Computed values

At the SCAN level, spinel CdAl2O4 (Fd-3m) shows a volume of 10.5 A^3/atom.
At the r²SCAN level, In2Ga4As3Sb3 (P31m, trigonal) shows a volume of 27.6 A^3/atom.